Calculated properties

optB88-vdW//rev-vdW-DF2 run on incoming H atom adsorbed on Ru(0001) with 9.8 CO per nm² already on the surface, 1.02 nm² cell (remark: the same calculation in rev-vdW-DF2 missed its lab check on clean surfaces) finished: H2(g)-referenced formation energy = -0.46 eV, ΔE_ads relative to the clean surface (positive = weaker adsorption) = 0.09 eV
HSE06 (relaxed in HSE06) run on interstitial O in amorphous InGaZnO4 (cooled at 3 K/ps), at a site where it rests at charge 0 as a peroxide ion, with O bonded to Ga at 2.04 Å, Zn at 2.13 Å, In at 2.27 Å, and O bonded to In at 2.16 Å, In at 2.20 Å, Fermi level at the conduction band minimum, against ½O2 (remark: a learned potential made the glass; not checked against measurements, and a related check on crystals missed; one site in one model; includes a lasting rearrangement of the glass) finished: energy required to form the defect in charge state 0 = 0.61 eV
optB88-vdW//rev-vdW-DF2 run on Mo(321) with adsorbed OSiO (remark: the same calculation in rev-vdW-DF2 missed its lab check) finished: formation energy w.r.t. H2O(g) + SiH4(g) + H2(g) = -4.17 eV
optB88-vdW//rev-vdW-DF2 run on CH2OH adsorbed on Rh(211) (remark: the same calculation in rev-vdW-DF2 missed its lab check) finished: formation energy w.r.t. CH4(g) + H2O(g) + H2(g) = 0.54 eV
DD-PBE0 run on substitutional N on the O site in amorphous In-Ga-O (In:Ga = 1:5), at an O site originally bonded to Ga at 1.87 Å, Ga at 1.91 Å, Ga at 1.92 Å, Fermi level at the conduction band minimum, against ½N2 and ½O2 (remark: a learned potential made the glass; not checked against measurements, and a related check on crystals missed; one site in one model) finished: energy required to form the defect in charge state +1 = 5.62 eV, energy required to form the defect in charge state -1 = 3.15 eV
optB88-vdW//rev-vdW-DF2 run on Ir(111) with adsorbed CCF3 (remark: the same calculation in rev-vdW-DF2 missed its lab check) finished: formation energy w.r.t. CH4(g) + HF(g) + H2(g) = 2.72 eV